Ta₄W₅(101) [I4/mmm], thickness t = 9.1 Å; PET-OMAD-S (machine-learned potential); surface energy per unit area: 3.46 J m⁻²
MoVS₃Se [Pmm2], substitutional P on the S site (site 2 of 3), substituted fraction x = 1/12; optB86b-vdW (remark: doubtful: it includes the strain energy of another functional's geometry); substitution energy: 1.91 eV
CsNO₂ [P3₁21], substitutional Ge on the N site, 5.56% Ge substitution; hybrid DFT (HSE06) (remark: doubtful); calculated largest eigenvalue gap in the neighborhood of the Fermi level: 2.230 eV
CaMg₅As₄ [P-3m1]; DFT (r2SCAN); cell volume per atom: 22.2 Å³ per atom
HfBC [P-6m2]; DFT (r2SCAN); density of states within about 0.4 eV of the Fermi energy: 0.309 states/eV per atom
MoI₃ [Pmmn], neutral interstitial Mo, simulation box of 32 atoms; r2SCAN+rVV10; greatest distance moved by any host atom: 0.924 Å
Nb2VC2 [C2/m], (001) surface, 22.1 Å film; optB88-vdW (remark: doubtful: it includes the strain energy of another functional's geometry); surface energy per unit area: 2.79 J m⁻²
ScNbB₃ [Cmcm]; DFT (PBEsol); bulk modulus B: 235 GPa
orthorhombic RuB₂, substitutional Be on the Ru site, substituted fraction x = 1/8; DFT (LDA) (remark: doubtful: it includes the strain energy of another functional's geometry); substitution energy: 2.21 eV
MnCo₃Ga₂ [Cmmm], neutral Ga-on-Mn antisite defect, 24-atom supercell, elemental reference states; DFT (r2SCAN); E_form: -0.02 eV
Y₂Au₂Pb, (100) surface slab, about 8 Å thick, with cadmium in place of the outermost gold; rev-vdW-DF2; electron work function: 3.71 eV
Zr₆TiBi₂ [P-62m], substitutional Hf on the Zr site (14-fold site), 5.56% Hf substitution; DFT (PBEsol); density of states within about 0.4 eV of the Fermi energy: 0.817 states/eV per atom